Simulation summary

We ran r2SCAN meta-GGA on SrMg2Zn9 [R-3m] and found that its N(EF) is 0.29 per eV per atom. We ran r2SCAN+U on Mn8O21 [P-1] and found that its density-of-states mass of conduction electrons is 14 m_e, its conduction band effective density of states Nc at 300 K is 1.3e+21 cm^-3, its separation between the lowest conduction band and the next one of the same spin is 0.06 eV, its effective mass of holes is 3.7 m_e, its DOS effective mass m*_DOS (holes) is 4.9 m_e and its valence band effective density of states Nv at 300 K is 2.7e+20 cm^-3. We ran r2SCAN meta-GGA on Sc4CSe3 [Cmmm] and found that its E_form is -1.61 eV per atom. When CaY2Te3 [Immm] is calculated with r2SCAN+rVV10, the interband ε2 at 0.5 eV is 11, the interband ε2 at 0.75 eV is 18, the interband ε2 at 1 eV is 4.4, the interband ε2 at 1.25 eV is 2.2, the interband ε2 at 1.5 eV is 1.6 and the interband ε2 at 2 eV is 1.8. We ran r2SCAN meta-GGA on titanium platinum oxide (Ti3PtO) [Cmcm, No. 63] and found that its average Bader volume per Ti atom is 10.7 Å3, its average Bader volume per Pt atom is 26.0 Å3 and its average Bader volume per O atom is 10.1 Å3. When Zr3Sb [I-4] is calculated with r2SCAN meta-GGA, the average Bader volume per Zr atom is 20.5 Å3 and the average Bader volume per Sb atom is 31.3 Å3. When the 193Ir Mössbauer spectrum of V2Rh3Ir3 [Pmmm] is calculated with r2SCAN meta-GGA, the average isomer shift relative to Ir metal is 0.98 mm/s. We ran r2SCAN meta-GGA on Sc3MgIn [Cmcm] and found that its magnitude of CQ(In) is 17.8 MHz and its In NQR frequency ν_NQR (highest line) is 2.96 MHz.